First-principles data

At the r2SCAN+D3(BJ)-ATM level, Sc substituting for Zn in zinc-blende ZnS [F-43m] (1 in 27) (remark: doubtful: the moment doesn't fit the electron count, so bands are partly filled on this k-mesh) shows a net spin magnetization integrated over the cell of 0.750 μB and a largest atomic spin magnetic moment of 0.439 μB.
At the r2SCAN+rVV10 level, Ga on the Sn site (site 2 of 2) in NbMoSn$_{2}$S$_{8}$ [Pmm2, no. 25] (1 in 4) shows a DOS near E$_{F}$ (about ±0.4 eV) of 0.501 states/eV per atom.
According to HISS, Ni$_{3}$AgIn$_{2}$ [P-6m2, no. 187] has a DOS near E$_{F}$ (about ±0.4 eV) of 0.388 states/eV per atom.
At the r²SCAN level, a neutral missing Ni atom (next to 12 Ni) in Ni$_{7}$Sn [Fm-3m, no. 225] (32-atom cell) shows an average outward movement of the atoms coordinating the defect site of 0.005 Å and a maximum change in position of a host atom of 0.005 Å.
According to HSE12s, Al on the Si site in Ba$_{2}$PtSi [Amm2, no. 38] (1 in 8) has a DOS near E$_{F}$ (about ±0.4 eV) of 0.517 states/eV per atom.
According to LDA, Si on the Ga site (site 1 of 2) in GaAlN$_{2}$ [Cm, no. 8] (25% Si) has a computed maximum gap around the Fermi energy of 2.995 eV and a computed energy gap between occupied and unoccupied states of 0.000 eV.
At the OFR2 level, neutral interstitial K in KTiF$_{2}$Cl$_{2}$ [P4/mmm, no. 123] (24-atom cell, from the pure elements) (remark: doubtful: it includes the strain energy of another functional's geometry) shows an energy of formation of -1.19 eV.
According to MS0, the (010) face of Rb$_{2}$Cd$_{2}$OSe$_{2}$ [C2/m, no. 12] (10.6 Å film) has an electron affinity of 2.74 eV.
At the PBEsol level, Mg$_{3}$Ir$_{2}$PtIn$_{3}$ [P-62m, no. 189] shows an elastic modulus C$_{33}$ of 142.2 GPa, an elastic modulus C$_{44}$ of 46.98 GPa, a Poisson's ratio (Hill) of 0.326, a longitudinal sound velocity v$_{l}$ (polycrystalline) of 4.138 km/s, a polycrystalline transverse sound velocity of 2.102 km/s and a Debye temperature from elastic constants of 270.5 K.
At the PBEsol level, a slab model of the (001) surface of Mg$_{5}$In$_{2}$Sn$_{2}$ (about 12 Å thick (on the ordered crystal's own axes)) (remark: doubtful) shows a DOS near E$_{F}$ (about ±0.2 eV) of 0.380 states/eV per atom.
According to PBEsol, the (11-20) face of Sn$_{2}$Ge$_{3}$Se$_{2}$Te$_{3}$ [R3m, no. 160] (8.3 Å film) has a specific surface energy of 0.30 J/m².
According to HSE06, neutral antisite Ge on the Co sublattice (9-fold site) in Co$_{2}$Ge [P4/nmm, no. 129] (24-atom cell) has a DOS near E$_{F}$ (about ±0.4 eV) of 0.227 states/eV per atom, an electron spin polarization in an energy window around E$_{F}$ of 16.11 %, a net spin magnetization integrated over the cell of 22.71 μB and a largest atomic spin magnetic moment of 1.825 μB.
At the r²SCAN level, Au on the Ni site in Ca$_{3}$PtPd$_{2}$Ni$_{6}$ [C2/m, no. 12] (1 in 18) shows a lattice parameter a of 8.792 Å, a lattice parameter b of 5.033 Å, a unit-cell parameter c of 9.045 Å, a ⟨d⟩ from the doped site to its 7 NNs of 2.659 Å and a change in cell volume per atom of 1.564 %.
At the r²SCAN level, Pd$_{6}$AlCd [P4/mmm, no. 123] shows a DOS near E$_{F}$ (about ±0.4 eV) of 0.757 states/eV per atom.
At the r²SCAN level, ScAgF$_{4}$ [P2$_{1}$/c, no. 14] shows a lattice parameter a of 5.923 Å, a lattice parameter b of 5.211 Å, a unit-cell parameter c of 5.623 Å, a mass per unit volume of 4.439 g/cm^3, a mean nearest-neighbour (NN) spacing of 2.052 Å and a β (conventional cell) of 99.45 °.
According to HSE06, Na substituting for Hf (site 3 of 3) in Hf5Ti2C7 [P-1] (1 in 10) has a ΔE$_{sub}$ of 8.02 eV.
According to CHGNet 0.3.0+D3(BJ) (machine-learned potential), Rb$_{2}$VF$_{2}$Cl$_{4}$ [C2/m, no. 12] has a bulk elastic modulus of 15 GPa.
According to r²SCAN, the (001) face of Ti$_{5}$Mo [P-1, no. 2] (6.6 Å film) has a mean nearest-neighbour (NN) spacing of 2.590 Å, a height difference between the highest and lowest nuclei in the film of 4.192 Å and a shortest nearest-neighbor distance of 2.560 Å.
According to HISS, Ba$_{5}$Bi$_{2}$O$_{2}$ [C2/m, no. 12] (remark: doubtful) has an orientationally averaged effective hole mass (harmonic average) of 1.280 mₑ.
At the HSE12 level, the (100) face of YTaAl [P4/nmm, no. 129] (10.1 Å film) shows a DOS near E$_{F}$ (about ±0.2 eV) of 0.643 states/eV per atom.
At the HSE06 level, Ga on the Pb site in PbZrO$_{3}$ [Imma, no. 74] (1 in 8) shows a computed energy gap between occupied and unoccupied states of 1.604 eV and a net spin magnetization integrated over the cell of 1 μB.
According to HSE06, the (11-20) face of CoNiW$_{2}$P$_{4}$ [P-3m1, no. 164] (8.2 Å film) (remark: doubtful: it includes the strain energy of another functional's geometry) has a specific surface energy of 2.51 J/m².
At the HSE06 level, the (010) surface of Ba2GaSnAs [P21/m] (9.2 Å film) (remark: doubtful: it includes the strain energy of another functional's geometry) shows a specific surface energy of 0.67 J/m².
At the HSE06 level, the (100) face of VRu$_{4}$Ge$_{3}$ [I4/mmm, no. 139] (8.4 Å film) (remark: doubtful) shows a workfunction of 4.71 eV.